compound & case & theory & result \\
\hline
P21/c Hf$_{0.5}$Zr$_{0.5}$O$_{2}$ with N substituting on 6.25% of anion sites, charge-balanced by O vacancies at 3.12% site concentration & zero pressure, one Hf$_{16}$Zr$_{16}$O$_{58}$N$_{4}$ SQS & r²SCAN+rVV10 & mean Born effective charge of Hf 5.15 e; mean Born effective charge of Zr 5.12 e; mean Born effective charge of O -2.61 e; mean Born effective charge of N -3.16 e \\
tetragonal (P42/nmc) Hf0.25Zr0.75O2 with uncompensated vacancies on 1.56% of the O sites & stress-free, one quasi-random Zr24Hf8O63 cell & r²SCAN+rVV10 & mean Born effective charge of Hf 5.42 e; mean Born effective charge of Zr 5.34 e; mean Born effective charge of O -2.72 e \\
monoclinic (P21/c) HfO2 & clamped to the polar phase's (001) plane at -1% biaxial strain, in its own lowest orientation & r²SCAN+rVV10 & mean Born effective charge of Hf 5.14 e; mean Born effective charge of O -2.57 e \\
oxygen-deficient ferroelectric o-phase Hf$_{0.5}$Zr$_{0.5}$O$_{2}$ (Pca2_1), uncompensated, O-site vacancy fraction 6.25% & zero pressure, one Hf$_{16}$Zr$_{16}$O$_{60}$ SQS & r²SCAN+rVV10 & mean Born effective charge of Hf 5.32 e; mean Born effective charge of Zr 4.92 e; mean Born effective charge of O -2.73 e \\